crystal & system & functional & remark & result \\
\hline
a-In-Zn-O (cation ratio In:Zn = 2:1) & In atom (bonded to 5 O; to 6 O without the defect; 3.43 Å from the defect) at an O vacancy (charge 0; the missing O was bonded to 3 In; nearest metals In at 1.9 Å, In at 2.0 Å, In at 2.5 Å, Zn at 3.0 Å and Zn at 3.1 Å) & LAK on r2SCAN geometries & such values missed their lab check, which had only other elements; a learned potential made the glass & ¹¹⁵In quadrupolar coupling constant C_Q 231 MHz \\
amorphous In-Ga oxide (In:Ga = 2:1) & In atom (bonded to 5 O at 2.03 to 2.22 Å), defect-free, quenched sample 6 & HSE06 on r2SCAN geometries & such values missed their lab check, which had only other elements; a learned potential made the glass & ¹¹⁵In quadrupolar coupling constant C_Q -215 MHz \\
amorphous In-Ga-Zn oxide (In:Ga:Zn = 3:2:1) & In atom (bonded to 6 O; 2.80 Å from the defect) at interstitial H (charge +1; as a hydroxyl; nearest metals Ga at 2.5 Å, In at 2.6 Å, In at 2.7 Å, In at 2.8 Å and In at 2.8 Å) & LAK on r2SCAN geometries & such values missed their lab check, which had only other elements; a learned potential made the glass & ¹¹⁵In quadrupolar coupling constant C_Q 172 MHz \\
amorphous 3:1:1 indium-gallium-zinc oxide & In atom (bonded to 6 O; 2.68 Å from the defect) at interstitial H (charge -1; as H on metal; nearest metals In at 1.8 Å, In at 2.3 Å, In at 2.7 Å, In at 3.0 Å and Ga at 3.2 Å) & DFT (r2SCAN) & such values missed their lab check, which had only other elements; a learned potential made the glass; usually not the lowest form at this charge & ¹¹⁵In quadrupolar coupling constant C_Q 178 MHz; quadrupolar asymmetry 0.29 \\
amorphous 2:1:3 indium-gallium-zinc oxide & In atom (neighbours O at 2.18, 2.20, 2.21, 2.23 and 2.33 Å; H at 1.89 Å; nearest metal Zn at 2.99 Å; 1.89 Å from the defect) at an O vacancy holding one H (charge +1; as H on metal; the missing O was bonded to 3 In; nearest metals In at 2.1 Å, In at 2.2 Å, In at 2.6 Å, Ga at 2.7 Å and Ga at 3.2 Å) & HSE06 on r2SCAN geometries & such values missed their lab check, which had only other elements; a learned potential made the glass & ¹¹⁵In quadrupolar coupling constant C_Q 161 MHz; quadrupolar asymmetry 0.59 \\
amorphous 2:1:1 indium-gallium-zinc oxide & In atom (bonded to 5 O; 3.54 Å from the defect) at an O vacancy with one H 2.6 Å away (charge -1; as H on metal; the missing O was bonded to 2 In and 2 Zn; the metals nearest to the vacant site are Zn at 1.6 Å, In at 1.9 Å, In at 2.1 Å, Zn at 2.5 Å and Zn at 3.5 Å) & LAK on r2SCAN geometries & such values missed their lab check, which had only other elements; a learned potential made the glass; metals trap two of the electrons, and in HSE06 such forms are almost never as stable as charge +1 & ¹¹⁵In quadrupolar coupling constant C_Q -174 MHz \\
amorphous InGaZnO4 & In atom (with a share of the trapped electrons; neighbours O at 2.21, 2.25, 2.26 and 2.28 Å; nearest metal In at 2.83 Å; 1.59 Å from the defect) at an O vacancy with one H 3.5 Å away (charge -1; as H on metal; the missing O was bonded to 3 In and 1 Ga; the metals nearest to the vacant site are In at 1.6 Å, In at 1.8 Å, In at 2.2 Å, Zn at 3.5 Å and Ga at 3.6 Å) & DFT (r2SCAN) & such values missed their lab check, which had only other elements; a learned potential made the glass; metals trap two of the electrons, and in HSE06 such forms are almost never as stable as charge +1 & ¹¹⁵In quadrupolar coupling constant C_Q -202 MHz; quadrupolar asymmetry 0.47 \\
amorphous In-Ga oxide (In:Ga = 1:1) & In atom (bonded to 4 O; to 5 O without the defect; 2.63 Å from the defect) at an O vacancy (charge +2; the missing O was bonded to 3 In and 1 Ga; nearest metals In at 2.3 Å, Ga at 2.4 Å, In at 2.6 Å, In at 2.8 Å and In at 3.8 Å) & HSE06 on r2SCAN geometries & such values missed their lab check, which had only other elements; a learned potential made the glass & ¹¹⁵In quadrupolar coupling constant C_Q 273 MHz \\
amorphous 4:1:1 indium-gallium-zinc oxide & In atom (bonded to 5 O; to 6 O without the defect; 2.85 Å from the defect) at an O vacancy with one H 2.6 Å away (charge -1; as H on metal; the missing O was bonded to 3 In and 1 Zn; the metals nearest to the vacant site are Ga at 1.7 Å, In at 1.7 Å, In at 2.5 Å, In at 2.9 Å and Zn at 3.2 Å) & DFT (r2SCAN) & such values missed their lab check, which had only other elements; a learned potential made the glass; metals trap two of the electrons, and in HSE06 such forms are almost never as stable as charge +1 & ¹¹⁵In quadrupolar coupling constant C_Q 284 MHz; quadrupolar asymmetry 0.87 \\
amorphous In-Ga-Zn oxide (In:Ga:Zn = 5:1:3) & In atom (bonded to 6 O; 3.36 Å from the defect) at an O vacancy (charge +2; the missing O was bonded to 1 In, 1 Ga and 1 Zn; nearest metals Ga at 1.8 Å, Zn at 2.1 Å, In at 2.4 Å, Zn at 3.3 Å and In at 3.4 Å) & HSE06 on r2SCAN geometries & such values missed their lab check, which had only other elements; a learned potential made the glass & ¹¹⁵In quadrupolar coupling constant C_Q 218 MHz \\
amorphous 2:3:1 indium-gallium-zinc oxide & In atom (bonded to 6 O; 2.69 Å from the defect) at interstitial H (charge -1; as a hydroxyl; nearest metals Ga at 2.3 Å, In at 2.7 Å, In at 2.8 Å, In at 3.1 Å and Ga at 3.2 Å) & LAK on r2SCAN geometries & such values missed their lab check, which had only other elements; a learned potential made the glass; it may ionize in a larger cell; metals trap two of the electrons, and in HSE06 such forms are almost never as stable as charge +1 & ¹¹⁵In quadrupolar coupling constant C_Q -184 MHz \\
amorphous 10:1:1 indium-gallium-zinc oxide & In atom (bonded to 6 O at 2.09 to 2.34 Å), defect-free quenched configuration #5 & DFT (r2SCAN) & such values missed their lab check, which had only other elements; a learned potential made the glass & ¹¹⁵In quadrupolar coupling constant C_Q -159 MHz; quadrupolar asymmetry 0.32 \\